DFT results

Q: What does PBEsol give for MgNiAs (space group F-43m)?
A: The resistivity at 300 K of a square wire 8 nm wide is 25.5 μΩ cm.

Task: estimate the r²SCAN+rVV10 result for rhombohedral Ba₂CuSbF₂ (space group R3m).
Answer: density 5.66 g/cm³, energy above competing phases 77 meV/atom and cohesive energy 4.64 eV/atom